First-principles data

We ran GGA-PBEsol on CsIF in I4/mmm and found that its C13 is 14.28 GPa, its C33 is 60.76 GPa, its C44 is 3.87 GPa, its Voigt-Reuss-Hill Poisson ratio ν_VRH is 0.335, its speed of sound (longitudinal, polycrystalline) is 2.430 km/s and its polycrystalline transverse sound velocity is 1.211 km/s.
When KTl2TaO4 in Cm (-1.5% biaxial strain in the (001) plane) is calculated with HSE06 hybrid DFT, the theoretical electronic band gap is 3.82 eV.
We ran GGA-PBEsol on tetragonal Zr₂TaAuN in P4/mmm and found that its mean atomic volume is 16.4 Å³/atom.
We ran GGA-PBEsol on rhombohedral Zn₂CdTeO₆ in R3 (remark: doubtful) and found that its low-frequency dielectric constant is 16.0.